Computed values

* SbSeO (C2): r²SCAN+D3(BJ) volume 21.3 Å³/atom